DFT results

At the DFT (PBEsol) level, wurtzite ZnO alloyed with Be at 8.33% of the cation sites ((0001) layer biaxially strained by +3%, one Zn$_{44}$Be$_{4}$O$_{48}$ quasirandom cell, no configurational averaging) (remark: not checked against measurements) shows a longitudinal sound velocity v$_{33}$^D of 6.04 km/s.

According to HSE06 ΔSCF on r2SCAN geometries, an In atom (with a share of the trapped electrons; neighbours O at 2.12, 2.18, 2.21 and 2.23 Å; nearest metal Ga at 2.61 Å; 1.56 Å from the defect) at an O vacancy with one H 4.2 Å away (charge -1; as H on metal; the missing O was bonded to 2 In and 2 Ga; the metals nearest to the vacant site are In at 1.6 Å, Zn at 1.8 Å, Ga at 1.9 Å, Ga at 3.1 Å and Ga at 3.6 Å) in amorphous oxide with a metal composition of In:Ga:Zn = 2:3:1 (remark: not checked against measurements; a learned potential made the glass; it may ionize in a larger cell; metals trap two of the electrons, and in HSE06 such forms are almost never as stable as charge +1; without the cell's charged background, about 0.2 eV higher per unit of positive charge) has an In 3d BE shift vs. mean In BE of the defect-free film of -0.65 eV.

At the r2SCAN on r2SCAN+rVV10 geometries level, a C atom (in a molecule with no bond to the surface; bonded to 3 C and Hf; one of 2 alike) of intact adsorbed Hf(MeCp)2Me(OMe) on β-Si3N4(0001) with 6.0 NH2 and 6.0 NH per nm² (coverage 0.67 per nm²) shows an atoms-in-molecules (AIM) charge on C in the ground state of -0.14 e, a C Bader charge (core-hole state, incl. hole charge) of -1.26 e and a ΔN$_{Bader}$ of the adsorbate (core-hole state minus ground state, overestimates charge transfer) of 0.05.

At the r2SCAN+rVV10 level, the reaction In-O + NH3 → In-NH2 + H-O of one molecule with one In-O bond in InGaZnO$_{4}$ in the amorphous state (at a typical 2.14 Å In–O bond (attacked In with CN = 6 to O, leaving O bound to 1 Ga + 2 In, angles 120° and 131° to the bond), at the saddle point) (remark: a learned potential made the glass; other bonds change too) shows a Bader charge on In at the site of attack of 1.89 e, a partial charge (Bader) on the leaving O of -1.33 e, an AIM charge on the nitrogen atom from the reactant molecule of -1.42 e and a net Bader charge on the transferring H of 0.58 e.

At the r2SCAN meta-GGA level, a Ga atom (bonded to 4 O at 1.80 to 1.88 Å) (the lower in coupling of 2 such) in amorphous oxide of Ga and Zn in the atomic ratio 1:1 (undefected host, quenched structure no. 7) (remark: such values missed their lab check; a learned potential made the glass) shows a ⁷¹Ga QCC (C_Q) of -19.3 MHz and an asymmetry η$_{Q}$ of the quadrupole coupling tensor of 0.75.

At the r2SCAN+rVV10 level, the reaction O-Ti(OiPr)3* + H2O → O-Ti(OH)(OiPr)2* + iPrOH (co-reactant's ligand exchange; following O-H* + Ti(OiPr)4 → O-Ti(OiPr)3* + iPrOH; the grafted Ti is bonded to one O and two OH of the surface) on (0001) surface of α-Al$_{2}$O$_{3}$, hydroxylated with 15.3 bridging OH per nm² (in-plane supercell area of 1.37 nm²) shows a zero-point correction to the barrier height measured from the adsorbed reactants of -0.07 eV, a zero-point vibrational energy (ZPVE) correction to the transition state energy with respect to the isolated reactants of 0.04 eV, a ZPE correction to the pre-reaction adsorption energy of 0.11 eV and a change in zero-point energy from isolated reactants to isolated products of 0.07 eV.

At the PBEsol on r2SCAN geometries level, K migration by the vacancy mechanism in TiAl3 (space group I4/mmm) (on Al's site, paired with a vacancy of Al, rich limits set by the pure elements or spontaneous vacancies, ignoring other compounds) (remark: the same calculation in r2SCAN missed its lab check; diffusion in real samples may be far faster) shows a Ti-rich activation energy for diffusion via equilibrium vacancies of 2.80 eV and an Al-rich activation energy for diffusion via equilibrium vacancies of 3.34 eV.

At the r2SCAN with HSE06 band edges level, a palladium-for-aluminum substitution in YAG (Y$_{3}$Al$_{5}$O$_{12}$) (Wyckoff 16a site with 6 O neighbours, mean distance 1.92 Å, under the most favourable growth conditions, Δμ_Pd = -0.11 eV and Δμ_Al = -6.85 eV relative to the elemental phases) (remark: not checked against measurements) shows a formation energy in the +1 charge state with the Fermi level at the valence band maximum of -1.64 eV, a formation energy in the 0 charge state with the Fermi level at the valence band maximum of 1.40 eV, a formation energy in the -1 charge state with the Fermi level at the valence band maximum of 4.95 eV, a formation energy in the -2 charge state with the Fermi level at the valence band maximum of 10.33 eV, a formation energy in the -3 charge state with the Fermi level at the valence band maximum of 15.75 eV and a formation energy with the Fermi level at midgap of 1.40 eV.

At the r2SCAN on HSE06 geometries level, a complex of a hafnium-for-aluminum substitution and a hydrogen interstitial in wurtzite AlN (space group No. 186) (charge -1, spin 1/2, about C1 symmetry, nucleus: Al with 4 N at 1.88 to 1.90 Å, 3.2 Å from the atom with the most spin) (remark: the isotropic part lacks core polarization) shows an isotropic ²⁷Al HFCC of 27.8 MHz and a ²⁷Al anisotropic hyperfine constant b (A∥ = a + 2b) of 1.15 MHz.

According to ωB97M-V/C-PCM//B3LYP-D4, the wet chemical oxidation of the Al-P bond in AlP (cluster model AlCl₂(H₂O)-PH₂) by aqueous H₂O₂ (multistep oxidation in 1 M etchant with 3 extra explicit solvent waters) (remark: this method missed its lab check; probably too high, as this functional overestimates saddles with a long O-O bond; the metal has fewer neighbors than in many solids, so may react far more easily than its film; the metal may hold too few waters; ωB97M-V's barriers on metals are below measured ones) has a maximum Gibbs energy rise from the reactants or any minimum to a later transition state at 25 °C of 81.7 kJ/mol and a log10 of the pseudo-first-order Eyring rate constant per bond in s⁻¹ at 25 °C and 1 mol/L etchant of -1.5.

According to transition-state theory on HSE06-D3(BJ)//r2SCAN+rVV10 with a ωB97M-V cluster correction, the reaction O-H* + (O)2Ta(NMe2)3* → (O)3Ta(NMe2)2* + HNMe2 (later ligand exchange; following O-H* + Ta(NMe2)5 → O-Ta(NMe2)4* + HNMe2 and then O-H* + O-Ta(NMe2)4* → (O)2Ta(NMe2)3* + HNMe2; the grafted Ta is bonded to two O of the surface) on a-SiO$_{2}$ surface with an areal OH density of 4.1 × 10¹⁴ cm⁻² (in-plane supercell area of 1.45 nm²) (remark: r2SCAN+rVV10 missed its lab check on barriers; a higher saddle may lie on the way; one patch of a glass that a learned potential made) has a log₁₀(k/s⁻¹) for barrier crossing at 100 °C of 4.5, a log₁₀(k/s⁻¹) for barrier crossing at 200 °C of 6.3, a log₁₀(k/s⁻¹) for barrier crossing at 300 °C of 7.4 and a log₁₀(k/s⁻¹) for barrier crossing at 400 °C of 8.2.

At the r2SCAN ΔSCF on HSE06 geometries level, an In atom (bonded to 5 O at 2.06 to 2.31 Å; 2.4 Å from the defect's centre; 4.5 Å into the amorphous InGaZnO4 from the interface) at C on O's site with added H (charge +7; 4.5 Å into the amorphous InGaZnO4 from the interface) in a stack of a-SiO$_{2}$-coated a-InGaZnO$_{4}$ (remark: atoms' shifts narrowly missed their lab check; one small model of the interface; includes a wider rearrangement of the stack; an unsure alignment; atoms move off their sites) shows an In 3d binding energy shift relative to the average inside the defect-free amorphous InGaZnO$_{4}$ of 0.99 eV.

At the harmonic transition-state theory on RPBE//rev-vdW-DF2 level, the reaction Rh(EtCp)(CO)2* → Rh(cyclo[C(CHCH3)CHCHCHCH])(CO)2* + H* on Rh(111) precovered with 10.2 H per nm² (in-plane cell area 1.57 nm²) (remark: may be too fast, as any rise to the separated fragments isn't counted) shows a log10 of the forward rate constant in s⁻¹ at 200 °C of 3.5, a log10 of the forward rate constant in s⁻¹ at 300 °C of 5.1, a log10 of the forward rate constant in s⁻¹ at 400 °C of 6.3 and a log10 of the reactive sticking probability at 300 °C, assuming no blocking by the layer of -4.5.

At the r2SCAN ΔSCF on r2SCAN+rVV10 geometries level, a C atom (in C12H30HfN3; bonded to 2 H, N and C; one of 5 alike) of the adsorbed product of the step O-H* + Hf(NEt2)4 → O-Hf(NEt2)3* + HNEt2 on hydroxylated ($\bar{1}$11) face of monoclinic-phase HfO$_{2}$ bearing 2.3 terminal and 2.3 bridging OH groups per square nanometer (at a coverage of 0.76/nm²) (remark: not checked against measurements; the product may have lower forms) shows a core-level C 1s binding-energy shift (relative to C bonded to 2 H, N and C in gaseous Hf(NEt2)4, a mean over 8 such atoms) of -0.12 eV, an initial-state part of the C 1s shift (relative to C bonded to 2 H, N and C in gaseous Hf(NEt2)4, a mean over 8 such atoms) of 0.65 eV and a final-state (screening) part of the C 1s shift (relative to C bonded to 2 H, N and C in gaseous Hf(NEt2)4, a mean over 8 such atoms) of -0.77 eV.

At the RPBE on r2SCAN+rVV10 geometries level, the W/o-Hf$_{0.5}$Zr$_{0.5}$O$_{2}$/W stack in short circuit ((001)-oriented Pca2_1 film, (110)-oriented metal) (8 cation planes, ordered alloy, bcc W strained to fit, abrupt single-domain slab, polarization taken from cubic fluorite, bottom to top, O interstitial sitting between cation planes 5 and 6 from the bottom, one per 79 Å², neutral cell) (remark: not checked against measurements; includes a change in the film far from the defect) shows a ΔE$_{f}$(added O), O$_{2}$ reference at 0 K, uncorrected of -0.47 eV.

At the harmonic transition-state theory on optB88-vdW//rev-vdW-DF2 level, the reaction AlH(CH3)2* → AlH(CH3)* + CH3* on Al/Sc-terminated Al3Sc(111) precovered with 2.5 (MeCp) per nm² (in-plane cell area 2.03 nm²) (remark: the same calculation in rev-vdW-DF2 missed its lab check on clean surfaces' barriers; the surface itself rearranges; the layer rearranges into a higher form than its reference, and a lower one may exist; may include a further rebuilding of the surface) shows a log10 of the forward rate constant in s⁻¹ at 200 °C of 6.8, a log10 of the forward rate constant in s⁻¹ at 300 °C of 7.8 and a log10 of the forward rate constant in s⁻¹ at 400 °C of 8.5.

According to HSE06 on r2SCAN geometries, an O atom (bonded to 1 In and 2 Ga; 3.19 Å from the defect) at interstitial H (charge -1; as a hydroxyl; nearest metals Ga at 2.5 Å, In at 2.7 Å, Ga at 2.8 Å, Ga at 3.0 Å and In at 3.1 Å) in amorphous oxide of In and Ga in the atomic ratio 1:2 (remark: such values missed their lab check; a learned potential made the glass; metals trap two of the electrons, and in HSE06 such forms are almost never as stable as charge +1) has a ¹⁷O quadrupole coupling constant (C_Q) of 4.87 MHz.

According to RPBE, a single adsorbed Ag atom on θ-TaN(0001) bearing a full NH layer at the next N positions (remark: the same calculation in r2SCAN+rVV10 missed its lab check on metal adatoms; an idealized termination) has an adatom binding energy relative to the free atom (negative = bound) of -0.173 eV.

At the r2SCAN meta-GGA level, a complex of substitutional platinum and a fluorine interstitial in diamond cubic Si (global-minimum configuration found for each charge state) shows a relaxation volume (charge state -1, electron reservoir at the VBM) of 6.2 Å^3, a trace of the relaxation volume tensor for q = -1, E$_{F}$ at the CBM of 9.0 Å^3, a (dE_f/dε_∥)_min over orientations, (001) biaxial strain, tension positive, q = -1, E$_{F}$ = E$_{VBM}$ of -114 meV/%, an upper bound over defect orientations of the formation energy change per unit tensile biaxial strain in the (001) plane, charge -1, Fermi level at VBM of 87 meV/%, a dE_f/dε for uniaxial stress ∥ [110] (ε > 0 in tension, q = -1, E$_{F}$ = E$_{VBM}$, min. over orientations) of -112 meV/% and a formation energy change per unit tensile strain under [110] uniaxial stress, highest value over orientations, q = -1, E$_{F}$ at the valence band maximum of 105 meV/%.

According to LAK, interstitial Cl in a stack of amorphous HfO$_{2}$ sandwiched between TiN(001) electrodes (2.3 Å from the outermost atomic plane of the electrode at interface 1, 8.6×10¹³ cm⁻²) (remark: one site in one model; the defect moves or rebonds away from this site; includes a wider rearrangement of the stack; not checked against measurements) has a formation energy with the electron reservoir at the electrode Fermi level and Cl$_{2}$ molecules as the atomic reservoir of -0.56 eV.

At the LAK + Landauer transport level, the Σ5 (210)[001] symmetric tilt GB in CsCl-type RuAl with Ti on Al sites (with 2.51 solute atoms per square nanometre) (remark: the same calculation in r2SCAN missed its lab check on pure metals' clean boundaries; the solute hardly binds there; the solute's site lies off the boundary plane; may not be converged) shows a RA_doped − RA_clean of 0.15 fΩ m², a Sharvin-corrected specific resistance of 2.10 fΩ m², an average reflection probability R of 73.6 % and a G/A (Landauer) of 0.3508 ×10¹⁵ S/m².

According to r2SCAN meta-GGA, a complex of a nitrogen-for-oxygen substitution and a titanium-for-hafnium substitution in HfZrO$_{4}$ (space group No. 7) (polar orthorhombic phase, Hf and Zr in alternate (001) planes, charge +3, at a 3-fold site of O, C1 symmetry, local vibrational mode: the only one) (remark: its lab check passed, but had no case like this) has a harmonic wavenumber shift Δν for ¹⁵N-for-¹⁴N substitution at the defect's nitrogen atom of -18.8 cm-1.

At the r2SCAN ΔSCF on r2SCAN+rVV10 geometries level, a C atom (bonded to O and 2 C) of intact adsorbed hexafluoroacetylacetone (enol) on pristine Cu$_{2}$O(111) (at a coverage of 0.81/nm²) (remark: not checked against measurements; another termination may be more stable; the surface is metastable, as it has a lower form; includes a rearrangement of the slab; at best metastable, as a reacted form is lower; less sure, as electrons probably drifted into a level that the hole pulls down) shows a C 1s core-level shift (CLS) with respect to the C atom of the free Hhfac molecule that is bonded to O and 2 C and lies 1.31, 1.36 and 1.52 Å from its heavy neighbours of -2.82 eV and a final-state (screening) part of the C 1s shift (relative to C bonded to O and 2 C in gaseous Hhfac, 1.31, 1.36 and 1.52 Å from its heavy neighbours) of -2.30 eV.

According to r2SCAN+rVV10, the reaction Si-H + HCl → Si-Cl + H2 of one molecule with one Si-H bond in hydrogenated amorphous silicon carbonitride (SiCN:H) with 21% H (modelled as Si46N32C26H28) (at one 1.49 Å bond picked as typical, with the attacked Si bonded to 1 H, 1 N and 2 C, and the leaving H to 1 Si) (remark: the glass is a bond-switching model; other bonds change too; this glass's gap and easiest reactions may be those of defects) has a zero-point shift in the energy of the molecular precursor state at the bond (free gas and empty glass as reference) of 0.09 eV, a zero-point energy (ZPE) contribution to the transition state energy, referenced to the isolated molecule and the empty glass of 0.06 eV and a zero-point contribution to the reaction energy (referenced to the isolated molecule and the empty glass, by-product in the gas phase) of -0.10 eV.

At the r2SCAN meta-GGA level, dissolved Bi in TiSi (space group Pnma) (rich limits set by the pure elements or spontaneous vacancies, ignoring other compounds) (remark: this method missed its lab check; this route is in doubt) shows an equilibrium activation energy Q for diffusion via Si vacancies in the Ti-rich limit, measured from its lowest-energy site of 3.65 eV and a Si-rich equilibrium activation enthalpy of diffusion via V_Si, with its most stable site as the zero of energy of 5.26 eV.

At the PBEsol on HSE06 geometries level, a complex of an arsenic-for-nitrogen substitution and a manganese-for-gallium substitution in α-GaN (charge -1, spin 5/2, about C3v symmetry, nucleus: Ga with 4 N at 1.95 to 1.96 Å, 4.64 Å from the atom with the most spin) (remark: the isotropic part lacks core polarization) shows a ⁶⁹Ga isotropic hyperfine coupling of 30.3 MHz and a Ga-69 dipolar hyperfine constant A$_{dip}$ (A∥ = A$_{iso}$ + 2A_dip) of 1.11 MHz.

At the r2SCAN on rescaled PBEsol geometries level, (100) cleavage through a layer of substitutional Al on Fe sites in Fe (space group No. 229) (3.22 Al atoms/nm² (1 per 4 primitive surface cells), charge-neutral supercell, cleaved between atomic layers 1.39 Å apart) (remark: the same calculation in PBEsol missed its lab check) shows a relaxed ΔW$_{sep}$ per Al atom (bulk-to-surface E$_{seg}$, negative if embrittling) of -0.40 eV and a relative shift of the relaxed separation work from the pure-crystal value of -4.1 %.

According to HSE06 hybrid DFT, Zn on Si's site near the interface of pseudomorphic Si0.75Ge0.25 on Si(001) (2.0 Å deep in Si$_{0.75}$Ge$_{0.25}$, measured from interface 1, 4-fold coordinated by Si) (remark: one site in one model; this method missed its lab check) has a defect level (-1/-2) above E$_{V}$ of silicon of 0.66 eV and a separation of the Si conduction-band bottom from the -1/-2 charge-state transition level, E$_{CBM}$ − ε of 0.47 eV.

At the r2SCAN meta-GGA level, wurtzite-type GaN with zinc substituted on 8.33% and zirconium on 8.33% of the cation sites ((0001) layer under equibiaxial strain of +2%, one Ga$_{40}$Zn$_{4}$Zr$_{4}$N$_{48}$ special quasi-random cell, domain-wall-free polarity inversion through the h-BN-like layered structure) (remark: not checked against measurements) shows a ΔE$_{sw}$ (switching barrier) of 359.0 meV per formula unit, a total energy change on polarization reversal with the dopant configuration frozen of -1.4 meV per formula unit and a ½ΔP on switching, c-axis component of 118.1 μC/cm².

According to HSE06 at r2SCAN's lattice, a complex of a silicon-for-gallium substitution and a silicon-for-gallium substitution in zincblende GaP (space group No. 216) (charge 0, Cs symmetry, local vibrational mode: the 2nd highest of 6) (remark: the structure may be metastable in r2SCAN) has a harmonic vibrational frequency (64-site supercell, single k-point) of 493 cm-1.

At the rev-vdW-DF2 level, HCHO on acac-precovered Mo(110) (2.3 acac/nm²) (1.75 nm² cell, acac: acetylacetonate) (remark: the layer has a lower arrangement that the search missed) shows an adsorbate net charge from Bader charge analysis of -1.00 e, a work function shift upon adsorption of -0.11 eV and an ω$_{max}$ of the adsorbate (harmonic) of 2969 cm-1.

At the r2SCAN ΔSCF on r2SCAN+rVV10 geometries level, a C atom (in C4H10Ga; bonded to 3 H and C; one of 2 alike) of reacted GaEt3 (split into C4H10Ga (on As) and C2H5 (on Ga)) on pristine GaAs(110) (at a coverage of 0.74/nm²) (remark: its lab check passed, but had no case like this; other products may be lower) shows a C 1s BE (vs. E$_{vac}$ of the adsorbate-free surface, one-point calibration to experiment) of 289.47 eV.